Computed values

## silver bismuth tungsten oxide AgBiW2O8 [C2/m], neutral V_O (site 3 of 5), simulation box of 24 atoms
PBEsol results
mean outward displacement of first-shell atoms from the defect site: 0.124 angstrom
maximum host-atom displacement: 0.830 angstrom